First-principles data

a free-standing (101) slab of polar orthorhombic (Pca21) HfO₂ with 8 cation layers (peroxide-type oxygen adsorption on both sides, 1 O per side per 36 Å² cell, polar c-axis) was studied in r2SCAN+rVV10 (remark: not checked against measurements; it may have no barrier to the lower form; only metastable), where its vacuum level (VL) offset of the +P face with respect to the −P face equals -2.15 eV and its change in ionization potential relative to the bare film (from the bulk VBM, averaged over both surfaces) equals 1.19 eV.
A missing W atom in 2H-tungsten(IV) selenide (space group P6₃/mmc) (2H polytype, at the measured lattice, charge 0, atom: Se with 2 W at 2.45 to 2.55 Å, 2.5 Å from the defect) was studied in PBEsol ΔSCF on r2SCAN geometries (remark: such values missed their lab check, which had only other elements; the ground state's spin is unsure), where its ΔBE(Se 3d) vs. defect-free bulk equals -0.91 eV.
CH₃CC(ads) → CH₂CC(ads) + H(ads) on Si-terminated NbSi₂(101̄2) was studied in rev-vdW-DF2 (remark: not checked against measurements), where its reaction energy for separately adsorbed reactants and products equals 0.23 eV.
Within rev-vdW-DF2//r2SCAN+rVV10, Mo(NMe2)4 adsorbed on amorphous Al2O3 with 7.2 OH per nm² (intact molecule, surface coverage 0.90 nm^-2) (remark: not checked against measurements; one small patch, and a learned potential made the glass; the surface is metastable, as it has a lower form; at best metastable, as a reacted form is lower in r2SCAN+rVV10) is found to have an adsorption energy E_ads (negative = exothermic) of -1.16 eV.